formula & space group & case & functional & remark & isotropic ¹⁷⁵Lu hyperfine coupling a [MHz] & axial ¹⁷⁵Lu hyperfine coupling b (A∥ = a + 2b) [MHz] \\
\hline
monoclinic HfO2 & P21/c & Lu on Hf's site next to Ta on Hf's site, charge -1, spin 1/2, about C1 symmetry, nucleus: Lu with 7 O at 2.15 to 2.35 Å, part of the defect, 3.3 Å from the atom with the most spin & PBEsol on HSE06 geometries & the isotropic part lacks core polarization & 8.46 & 0.73 \\